{"compound": "tetragonal SiO2", "space_group": "I-4, No. 82", "method": "r2SCAN+D3(BJ)", "remark": "doubtful", "hole effective mass (harmonic mean over directions) [mₑ]": 3.889}
{"compound": "monoclinic Ga6P3As2Sb", "space_group": "Cm, No. 8", "method": "MACE-MPA-0+D3(BJ) (machine-learned potential)", "bulk modulus B_0 [GPa]": 74}